First-principles data

Formula	Case	Functional	Remark	Zero-point correction to the reaction energy (from the separated reactants to the separated products) [eV]
bare β-Si3N4(0001)	etch step *Si + *NH2 + HF(g) → *Si-F + NH3(g) (HF turning NH2 into NH3; once the site has reacted with 2 HF), 1.50 nm² cell	r²SCAN+rVV10	other bonds change too; the surface is metastable, as it has a lower form	-0.01